SevenNet-l3i5 (machine-learned potential) gives CdAlGaTe$_4$ (I$\bar{4}$) a formation energy of -0.44 eV per atom.

PW91 predicts that MoAg (Cmmm) (remark: doubtful: it relaxed to a cell whose proportions differ from the given one's by over 8%) has a formation energy of 0.49 eV per atom.

DFT-r2SCAN gives Ca$_2$ZrSnO$_6$ (P4/mmm) (remark: doubtful: it includes the strain energy of another functional's geometry) a formation energy of -2.93 eV per atom.

PET-OMat-S (machine-learned potential) gives Ba$_{10}$N$_5$ClBr$_4$ (R$\bar{3}$m) a formation energy of -1.30 eV per atom.

MACE-MPA-0 (machine-learned potential) predicts that Pb$_2$ZrNbO$_6$ (P4/mmm) has a formation energy of -2.30 eV per atom.

SevenNet-0 (machine-learned potential) gives LiHgC$_{12}$ (P6/mmm) a formation energy of -0.10 eV per atom.

rSCAN predicts that Ni$_2$PdIn$_3$ (Cmmm) (remark: doubtful: it includes the strain energy of another functional's geometry) has a formation energy of -0.31 eV per atom.

DFT (LDA) gives MgTiO$_3$ (P4mm) a formation energy of -3.11 eV per atom. In experiments on MgTiO3 (R-3), the formation enthalpy is -1571.1 kJ/mol, or -3.2567 eV/atom (298 K).

WC predicts that Hg4SeTe3 (P3m1) (remark: doubtful: it includes the strain energy of another functional's geometry) has a formation energy of -0.14 eV per atom.

DFT-r2SCAN gives Cd$_4$As$_2$Se (P$\bar{6}$m2) a formation energy of -0.25 eV per atom.

PET-OMat-S (machine-learned potential) gives Pb$_3$C$_2$Ge (P3m1) a formation energy of 1.15 eV per atom.

DFT-PBE gives a freestanding sheet of Bi$_4$SeS$_5$ a formation energy of -0.30 eV per atom.